Simulation summary

Calculations on monoclinic Li2Rb2STe3Zn2 (C2) with rSCAN (remark: doubtful: it includes the strain energy of another functional's geometry) yield an energy of mixing from RbLiZnTe2 and RbLiZnS2 in the I-4m2 structure of 21.14 meV/atom.